Simulation summary

self-trapped holes (a peroxide at charge +2) in amorphous InGaZnO4 (on atoms within a few Å of an O site at the top of the valence band, originally bonded to Ga at 1.87 Å, Zn at 1.94 Å, Zn at 2.07 Å) was studied in HSE06 (relaxed in HSE06) (remark: a learned potential made the glass; not checked against measurements, and a related check on crystals missed; one site in one model), where its transition level ε(2+/0) measured down from the CBM equals 1.56 eV, its transition level ε(2+/+) measured down from the CBM equals 1.14 eV, its transition level ε(+/0) measured down from the CBM equals 1.97 eV, its transition level ε(2+/0) measured from the VBM equals 0.96 eV, its transition level ε(2+/+) measured from the VBM equals 1.38 eV and its transition level ε(+/0) measured from the VBM equals 0.54 eV.